Calculated properties

Ba₃Dy₂Zn₂As₂O₅ (P4₂/mnm), temperature: 300 by Boltzmann equation in r2SCAN+rVV10 -> mean phonon Γ/ω (r2SCAN+vdW, 300 K) 11.8 %
ordered In₀.₂Ga₀.₈S (Pnnm), temperature: 300 by Boltzmann equation in r2SCAN+rVV10 -> mean phonon Γ/ω (r2SCAN+vdW, 300 K) 0.7 %, proportion of κL due to wave-like phonon tunnelling at 300 K (Boltzmann equation, r2SCAN) 2.00 %
CdZn₂As₂ (P4₂/nmc), temperature: 300 by Boltzmann equation in r2SCAN+rVV10 -> mean phonon Γ/ω (r2SCAN+vdW, 300 K) 8.9 %
Sn₂BNSe₂ (P2₁), temperature: 300 by Boltzmann equation in r2SCAN+rVV10 -> mean phonon Γ/ω (r2SCAN+vdW, 300 K) 3.0 %, proportion of κL due to wave-like phonon tunnelling at 300 K (Boltzmann equation, r2SCAN) 4.24 %